Simulation summary

- AgTlF4 (space group I4_1/a, #88): G₀W₀@HSE06 smallest direct quasiparticle gap from G0W0 on top of HSE06 2.24 eV, minimum direct gap minus fundamental gap (G0W0 on HSE06) 0.00 eV